HSE06 (partly with r²SCAN force constants) + T-matrix and Boltzmann transport predicts that an Y dopant on a Zn site in wurtzite zinc oxide in P63mc (charge +1, no free-carrier scattering, averaged over directions) (remark: the same calculation in r2SCAN missed its lab check on dopants that give free carriers; the defect's scattering is probably a little low) has a defect concentration for a 10% reduction in lattice thermal conductivity at 300 K of 1.2e+19 cm^-3 and a defect concentration for a 50% reduction in lattice thermal conductivity at 300 K of 2.7e+20 cm^-3.
HSE06 (partly with r²SCAN force constants) + T-matrix and Boltzmann transport gives a Zr dopant on an Al site in zinc blende aluminum arsenide (charge +1, no free-carrier scattering) (remark: the same calculation in r2SCAN missed its lab check on dopants that give free carriers; the defect's scattering is probably a little low) a defect concentration for a 10% reduction in lattice thermal conductivity at 300 K of 2.1e+18 cm^-3 and a defect concentration for a 50% reduction in lattice thermal conductivity at 300 K of 3.4e+19 cm^-3.
r²SCAN + T-matrix and Boltzmann transport predicts that C on Ga's site in zinc-blende GaAs in F-43m (charge -1, no free-carrier scattering) (remark: this method missed its lab check on dopants that give free carriers; the defect's scattering is probably a little low) has a defect concentration for a 10% reduction in lattice thermal conductivity at 300 K of 8.1e+18 cm^-3 and a defect concentration for a 50% reduction in lattice thermal conductivity at 300 K of 1e+20 cm^-3.
HSE06 (partly with r²SCAN force constants) + T-matrix and Boltzmann transport gives a Ca dopant on a Si site in beta-silicon nitride (charge -2, no free-carrier scattering, averaged over directions) (remark: the same calculation in r2SCAN missed its lab check on dopants that give free carriers; the defect's scattering is probably a little low; this method makes the pure crystal's conductivity far too high; a defect's relative effect may be much too large) a defect concentration for a 10% reduction in lattice thermal conductivity at 300 K of 1.9e+18 cm^-3 and a defect concentration for a 50% reduction in lattice thermal conductivity at 300 K of 2.6e+19 cm^-3.
HSE06 (partly with r²SCAN force constants) + T-matrix and Boltzmann transport predicts that the Li interstitial in wurtzite aluminum nitride in P63mc (charge +1, no free-carrier scattering, averaged over directions) (remark: the same calculation in r2SCAN missed its lab check on dopants that give free carriers; the defect's scattering is probably a little low) has a defect concentration for a 10% reduction in lattice thermal conductivity at 300 K of 2e+19 cm^-3 and a defect concentration for a 50% reduction in lattice thermal conductivity at 300 K of 3.7e+20 cm^-3.
PBEsol (partly with r²SCAN force constants) + T-matrix and Boltzmann transport gives a F dopant on an O site in alpha-gallium oxide in R-3c (charge +1, no free-carrier scattering, averaged over directions) (remark: the same calculation in r2SCAN missed its lab check on dopants that give free carriers; the defect's scattering is probably a little low) a defect concentration for a 10% reduction in lattice thermal conductivity at 300 K of 3.8e+20 cm^-3.
PBEsol (partly with r²SCAN force constants) + T-matrix and Boltzmann transport gives a Zn dopant on a B site in boron nitride in F-43m (charge -1, no free-carrier scattering) (remark: the same calculation in r2SCAN missed its lab check on dopants that give free carriers; the defect's scattering is probably a little low) a defect concentration for a 10% reduction in lattice thermal conductivity at 300 K of 3.2e+18 cm^-3 and a defect concentration for a 50% reduction in lattice thermal conductivity at 300 K of 6.2e+19 cm^-3.
PBEsol (partly with r²SCAN force constants) + T-matrix and Boltzmann transport predicts that an Al dopant on an In site in indium gallium zinc oxide in R3m (ordered model, neutral, averaged over directions) (remark: the same calculation in r2SCAN missed its lab check; the real, disordered material conducts heat much less well) has a defect concentration for a 10% reduction in lattice thermal conductivity at 300 K of 1.4e+20 cm^-3.
r²SCAN + T-matrix and Boltzmann transport gives Zr at a substitutional site in diamond (carbon) (neutral) (remark: this method missed its lab check) a defect concentration for a 10% reduction in lattice thermal conductivity at 300 K of 1e+18 cm^-3 and a defect concentration for a 50% reduction in lattice thermal conductivity at 300 K of 1.4e+19 cm^-3.
HSE06 (partly with r²SCAN force constants) + T-matrix and Boltzmann transport predicts that a Gd dopant on a Si site in 4H-silicon carbide (4H polytype, quasi-cubic (k) Si site, charge -1, no free-carrier scattering, averaged over directions) (remark: the same calculation in r2SCAN missed its lab check on dopants that give free carriers; the defect's scattering is probably a little low; from a small supercell, whose images affect the defect strongly) has a defect concentration for a 10% reduction in lattice thermal conductivity at 300 K of 1.5e+18 cm^-3 and a defect concentration for a 50% reduction in lattice thermal conductivity at 300 K of 2.8e+19 cm^-3.
r²SCAN + T-matrix and Boltzmann transport predicts that P on Sb's site in AlSb in F-43m (neutral) (remark: this method missed its lab check) has a defect concentration for a 10% reduction in lattice thermal conductivity at 300 K of 4.8e+18 cm^-3 and a defect concentration for a 50% reduction in lattice thermal conductivity at 300 K of 9.5e+19 cm^-3.
HSE06 (partly with r²SCAN force constants) + T-matrix and Boltzmann transport predicts that the N interstitial in magnesium oxide in Fm-3m (charge -1, no free-carrier scattering) (remark: the same calculation in r2SCAN missed its lab check on dopants that give free carriers; the defect's scattering is probably a little low) has a defect concentration for a 10% reduction in lattice thermal conductivity at 300 K of 2.5e+19 cm^-3 and a defect concentration for a 50% reduction in lattice thermal conductivity at 300 K of 3.5e+20 cm^-3.
r²SCAN + T-matrix and Boltzmann transport predicts that a Ni dopant on a Ga site in wurtzite gallium nitride (neutral, 3 unpaired electrons, averaged over directions) (remark: this method missed its lab check; leaves out scattering by the defect's spin or reorientation) has a defect concentration for a 10% reduction in lattice thermal conductivity at 300 K of 1.1e+20 cm^-3.
PBEsol (partly with r²SCAN force constants) + T-matrix and Boltzmann transport gives a P dopant on an O site in sapphire (alumina) (charge -1, no free-carrier scattering, averaged over directions) (remark: the same calculation in r2SCAN missed its lab check on dopants that give free carriers; the defect's scattering is probably a little low) a defect concentration for a 10% reduction in lattice thermal conductivity at 300 K of 2.7e+19 cm^-3 and a defect concentration for a 50% reduction in lattice thermal conductivity at 300 K of 4.4e+20 cm^-3.
PBEsol (partly with r²SCAN force constants) + T-matrix and Boltzmann transport gives a Hf dopant on a B site in zinc blende boron phosphide (charge +1, Hf relaxed off the site, no free-carrier scattering) (remark: the same calculation in r2SCAN missed its lab check on dopants that give free carriers; from a small supercell, whose images affect the defect strongly) a defect concentration for a 10% reduction in lattice thermal conductivity at 300 K of 7.6e+17 cm^-3 and a defect concentration for a 50% reduction in lattice thermal conductivity at 300 K of 1.4e+19 cm^-3.
PBEsol (partly with r²SCAN force constants) + T-matrix and Boltzmann transport gives V_Ge in rutile germanium dioxide in P42/mnm (charge -4, no free-carrier scattering, averaged over directions) (remark: the same calculation in r2SCAN missed its lab check on dopants that give free carriers; the defect's scattering is probably a little low; the change in the bonds probably reaches beyond the atoms calculated; a lower structure may have been missed; this charge state may not be the stable one) a defect concentration for a 10% reduction in lattice thermal conductivity at 300 K of 1.5e+19 cm^-3 and a defect concentration for a 50% reduction in lattice thermal conductivity at 300 K of 2.1e+20 cm^-3.
r²SCAN + T-matrix and Boltzmann transport predicts that interstitial Fe in diamond cubic Si in Fd-3m (charge +1, 3 unpaired electrons, no free-carrier scattering) (remark: this method missed its lab check on dopants that give free carriers; leaves out scattering by the defect's spin or reorientation; rough, as its electronic state depends on the k-points) has a defect concentration for a 10% reduction in lattice thermal conductivity at 300 K of 5.9e+18 cm^-3 and a defect concentration for a 50% reduction in lattice thermal conductivity at 300 K of 1.1e+20 cm^-3.
r²SCAN + T-matrix and Boltzmann transport predicts that a Zn dopant on an In site in zinc blende indium arsenide in F-43m (charge -1, no free-carrier scattering) (remark: this method missed its lab check on dopants that give free carriers; the defect's scattering is probably a little low; the change in the bonds probably reaches beyond the atoms calculated; the host's gap nearly or wholly closes in this functional) has a defect concentration for a 10% reduction in lattice thermal conductivity at 300 K of 5.6e+19 cm^-3 and a defect concentration for a 50% reduction in lattice thermal conductivity at 300 K of 1e+21 cm^-3.
PBEsol (partly with r²SCAN force constants) + T-matrix and Boltzmann transport predicts that a W dopant on an Al site in zinc blende aluminum phosphide in F-43m (charge +1, 2 unpaired electrons, no free-carrier scattering) (remark: the same calculation in r2SCAN missed its lab check on dopants that give free carriers; the defect's scattering is probably a little low; leaves out scattering by the defect's spin or reorientation) has a defect concentration for a 10% reduction in lattice thermal conductivity at 300 K of 1.4e+18 cm^-3 and a defect concentration for a 50% reduction in lattice thermal conductivity at 300 K of 4.4e+19 cm^-3.
PBEsol (partly with r²SCAN force constants) + T-matrix and Boltzmann transport gives a F dopant on an As site in c-boron arsenide (charge -1, 1 unpaired electron, F relaxed off the site, no free-carrier scattering) (remark: the same calculation in r2SCAN missed its lab check on dopants that give free carriers; leaves out scattering by the defect's spin or reorientation) a defect concentration for a 10% reduction in lattice thermal conductivity at 300 K of 3.5e+17 cm^-3 and a defect concentration for a 50% reduction in lattice thermal conductivity at 300 K of 3.6e+18 cm^-3.
r²SCAN + T-matrix and Boltzmann transport gives a La dopant on an In site in cubic indium phosphide in F-43m (neutral) (remark: this method missed its lab check) a defect concentration for a 10% reduction in lattice thermal conductivity at 300 K of 6.7e+17 cm^-3 and a defect concentration for a 50% reduction in lattice thermal conductivity at 300 K of 2.2e+19 cm^-3.
r²SCAN + T-matrix and Boltzmann transport gives the Fe interstitial in cubic indium oxide (charge +3, 5 unpaired electrons, no free-carrier scattering) (remark: this method missed its lab check on dopants that give free carriers; the defect's scattering is probably a little low; leaves out scattering by the defect's spin or reorientation) a defect concentration for a 10% reduction in lattice thermal conductivity at 300 K of 5.3e+18 cm^-3 and a defect concentration for a 50% reduction in lattice thermal conductivity at 300 K of 9.8e+19 cm^-3.
PBEsol (partly with r²SCAN force constants) + T-matrix and Boltzmann transport gives a Cl dopant on a P site in 3C-gallium phosphide (charge +2, no free-carrier scattering) (remark: the same calculation in r2SCAN missed its lab check on dopants that give free carriers; the defect's scattering is probably a little low) a defect concentration for a 10% reduction in lattice thermal conductivity at 300 K of 1.9e+18 cm^-3 and a defect concentration for a 50% reduction in lattice thermal conductivity at 300 K of 4e+19 cm^-3.
r²SCAN + T-matrix and Boltzmann transport predicts that an Y dopant on a Hf site in monoclinic hafnium oxide in P21/c (charge -1, no free-carrier scattering, averaged over directions) (remark: this method missed its lab check on dopants that give free carriers; the defect's scattering is probably a little low; the host's anharmonic force constants fit less well than usual) has a defect concentration for a 10% reduction in lattice thermal conductivity at 300 K of 1.7e+20 cm^-3.
r²SCAN + T-matrix and Boltzmann transport predicts that a P dopant on a Be site in wurtzite beryllium oxide in P63mc (charge +3, no free-carrier scattering, averaged over directions) (remark: this method missed its lab check on dopants that give free carriers; the defect's scattering is probably a little low) has a defect concentration for a 10% reduction in lattice thermal conductivity at 300 K of 5e+18 cm^-3 and a defect concentration for a 50% reduction in lattice thermal conductivity at 300 K of 5.9e+19 cm^-3.
r²SCAN + T-matrix and Boltzmann transport gives V_Ge in zinc blende Ge0.5Si0.5 (ordered model, charge +2, no free-carrier scattering) (remark: this method missed its lab check on dopants that give free carriers; the real, disordered material conducts heat much less well; a lower structure may have been missed; this charge state may not be the stable one; rough, as an atom is too loosely held to be harmonic; sensitive to a small gap between the defect's levels) a defect concentration for a 10% reduction in lattice thermal conductivity at 300 K of 4.3e+17 cm^-3 and a defect concentration for a 50% reduction in lattice thermal conductivity at 300 K of 9.8e+18 cm^-3.